Density: calculated and measured

### 2H-ZnS
| source | value | notes |
|---|---|---|
| GGA-PBEsol | 4.203 g/cm³ | calculated |
| r²SCAN+rVV10 | 4.18 g/cm³ | calculated |
| r²SCAN | 4.13 g/cm³ | calculated |
| HSE06+D3 | 4.2 g/cm³ | calculated |
| DFT-LDA | 4.329 g/cm³ | calculated |
| r²SCANh | 4.13 g/cm³ | calculated |
| HSE | 4.05 g/cm³ | calculated |
| GGA-PBE | 4.005 g/cm³ | calculated |
| lab | 4.09 g/cm³ | wurtzite 2H, X-ray density |
| lab | 4.089 g/cm³ | wurtzite 2H, X-ray density |
| lab | 4.084 g/cm³ | wurtzite 2H, X-ray density |

### BiF3-type PrH3
| source | value | notes |
|---|---|---|
| r²SCAN | 5.79 g/cm³ | calculated |
| lab | 5.56 g/cm³ | fcc |
| lab | 5.81 g/cm³ | fcc |

### pyrargyrite Ag3SbS3 (R3c)
| source | value | notes |
|---|---|---|
| DFT-LDA | 6.287 g/cm³ | calculated |
| HSE06+D3 | 6.11 g/cm³ | calculated |
| GGA-PBEsol | 6.038 g/cm³ | calculated |
| r²SCAN+rVV10 | 5.86 g/cm³ | calculated |
| lab | 5.85 g/cm³ | - |
| lab | 5.8506 g/cm³ | pyrargyrite, 299 K, X-ray density |
| lab | 5.8 g/cm³ | pyrargyrite, specific gravity |
| lab | 5.76 g/cm³ | pyrargyrite, natural mineral, specific gravity |

### tetragonal beta-Bi2O3
| source | value | notes |
|---|---|---|
| HSEsol | 9.3 g/cm³ | calculated |
| GGA-PBEsol | 9.237 g/cm³ | calculated |
| r²SCAN+rVV10 | 9.25 g/cm³ | calculated |
| r²SCAN | 8.91 g/cm³ | calculated |
| HSE | 8.73 g/cm³ | calculated |
| GGA-PBE | 8.25 g/cm³ | calculated |
| r²SCANh | 8.95 g/cm³ | calculated |
| lab | 9.14 g/cm³ | β, tetragonal |

### wurtzite-stannite Cu2MgSiSe4
| source | value | notes |
|---|---|---|
| HSEsol | 4.76 g/cm³ | calculated |
| GGA-PBE | 4.55 g/cm³ | calculated |
| r²SCAN | 4.68 g/cm³ | calculated |
| HSE06+D3 | 4.84 g/cm³ | calculated |
| r²SCAN+rVV10 | 4.74 g/cm³ | calculated |
| r²SCANh | 4.68 g/cm³ | calculated |
| HSE | 4.61 g/cm³ | calculated |
| GGA-PBEsol | 4.752 g/cm³ | calculated |
| lab | 4.676 g/cm³ | orthorhombic, single crystal, calculated from X-ray cell |

### trigonal silver fulminate (AgCNO)
| source | value | notes |
|---|---|---|
| derived from the RPA on the volume (on r²SCAN's orbitals) | 3.8 g/cm³ | calculated |
| r²SCAN | 3.762 g/cm³ | calculated |
| r²SCAN+rVV10 | 3.92 g/cm³ | calculated |
| r²SCAN+D3(BJ) | 3.901 g/cm³ | calculated |
| lab | 3.796 g/cm³ | trigonal, single crystal, X-ray density, X-ray diffraction |

### triclinic FeVO4
| source | value | notes |
|---|---|---|
| HSE | 3.65 g/cm³ | calculated |
| r²SCAN+U+rVV10 | 3.68 g/cm³ | calculated |
| r²SCAN+U | 3.64 g/cm³ | calculated |
| lab | 3.6 g/cm³ | - |
| lab | 3650 kg/m³, or 3.65 g/cm³ | - |
| lab | 3.68 g/cm³ | - |

### TlYTe2 (R-3m)
| source | value | notes |
|---|---|---|
| r²SCAN | 6.51 g/cm³ | calculated |
| HSE | 6.52 g/cm³ | calculated |
| r²SCAN+rVV10 | 6.68 g/cm³ | calculated |
| GGA-PBEsol | 6.911 g/cm³ | calculated |
| lab | 6.49 g/cm³ | α-NaFeO2 type, X-ray density |

### Th3Si2 (P4/mbm)
| source | value | notes |
|---|---|---|
| GGA-PBE | 9.77 g/cm³ | calculated |
| r²SCAN | 9.71 g/cm³ | calculated |
| lab | 9.8 g/cm³ | D5a, calculated from lattice constants, X-ray |
| lab | 9.75 g/cm³ | tetragonal, theoretical (X-ray) density |
| lab | 9.79 g/cm³ | X-ray |

### WAl4 (Cm)
| source | value | notes |
|---|---|---|
| GGA-PBE | 5.985 g/cm³ | calculated |
| r²SCAN | 6.12 g/cm³ | calculated |
| lab | 6.04 g/cm³ | X-ray |

### LaFeO3 (Pnma)
| source | value | notes |
|---|---|---|
| GGA-PBEsol | 7.207 g/cm³ | calculated |
| lab | 6.63 g/cm³ | orthorhombic |
| lab | 6.656 g/cm³ | orthorhombic perovskite, Pbnm setting, X-ray density |
| lab | 6.631 g/cm³ | perovskite, from unit-cell volume |

### CaLa2B10O19 (C2)
| source | value | notes |
|---|---|---|
| r²SCAN | 3.66 g/cm³ | calculated |
| lab | 3.665 g/cm³ | single crystal, calculated from X-ray cell |